Simulation summary

r2SCAN+rVV10 run on HNMe2 adsorbed on Co(0001), with a full layer of H in fcc hollows, coverage 1.19 per nm², reacted: C2H8N (with H from the surface, unbound) (remark: not checked against measurements; other products may be lower) finished: adsorption energy of the reacted state relative to the gas-phase molecule (negative if exothermic) = -0.53 eV
ωB97M-V without VV10//ωB97X-D3(BJ) run on gaseous BeS, name: beryllium monosulfide (remark: not checked against measurements) finished: static isotropic electronic polarizability α_iso = 7.46 Å^3
ωB97M-V//PBE0-D3(BJ) run on the gas-phase reaction MoCpH(CO)3 + NH3 → MoCp(NH2)(CO)3 + H2 (remark: not checked against measurements; the barrier from the reactants' complex may be much higher) finished: single-step enthalpy of the transition state relative to separated reactants at 298 K = 281.5 kJ/mol, ΔG^‡ at 298 K, 1 bar for one step, referenced to isolated reactants = 326 kJ/mol, ΔG^‡ at 500 K, 1 bar for one step, referenced to isolated reactants = 357 kJ/mol, ΔG^‡ at 700 K, 1 bar for one step, referenced to isolated reactants = 387 kJ/mol
transition-state theory on optB88-vdW//r2SCAN+rVV10 run on amorphous MoO3 with 4.1 OH/nm² (model of the native oxide on Mo), reaction O-H* + MoO2Cl2 → O-MoO2Cl* + HCl at a full inhibitor layer of 3-hexyne (bound by hexyne + H* → C6H11*; 2.7 per nm²), 1.46 nm² cell, gas at 10 Pa (remark: not checked against measurements; from a constrained structure, not a true saddle; one patch of a glass that a learned potential made; the products lie above the transition state; with estimated vibrations) finished: Arrhenius activation energy of the reaction from the adsorbed state at 400 °C = 0.81 eV, common logarithm of the forward reaction rate coefficient (per second, from the adsorbed state) at 400 °C = 7.1, lg of the reactive collision probability at the surface at 400 °C = -5.6
B3LYP-D4/C-PCM with 12 explicit outer waters run on [Au(C3H4N2)(H2O)]+ in water, linear, singlet, ligand bound by 1 ring N, protonated at ring N; ligand, in any protonation state: pyrazole finished: average distance from gold to the nitrogen donor in the ligand's ring = 2.011 Å, average Au–OH₂ bond length = 2.059 Å, number of hydrogen bonds accepted from the solute by outer-shell water molecules = 3, total number of HBs accepted from the outer solvating waters = 1
r2SCAN with semicore states run on low-density amorphous InGaZnO4 (4.75 g/cm³), O atom (bonded to 2 Ga and 1 Zn at 1.80 to 1.95 Å), defect-free, quenched sample 3 (remark: such values missed their lab check; a learned potential made the glass) finished: C_Q(¹⁷O) = 5.76 MHz
DFT (r2SCAN) run on GaAs in F-43m, Ga on As's site at the As core of the 90° Shockley partial, Burgers vector 1/6⟨112⟩, line along ⟨110⟩, glide plane (111), core structure: glide set, with the double-period reconstruction, one defect per 16.0 Å of line (remark: not checked against measurements; includes the potential of a charged line, which depends on the cell) finished: -1/-2 charge-state transition energy at the dislocation core, referenced to the bulk valence band edge = 0.33 eV
B2GP-PLYP-D3(BJ)//ωB97X-D3(BJ) run on gas-phase dissociative ionization e⁻ + Ge(OMe)3 → Ge(OMe)2 + OCH3⁺ (rearranged) + 2 e⁻ (remark: not checked against measurements) finished: minimum energy thermochemically required for the reaction at 0 K = 8.70 eV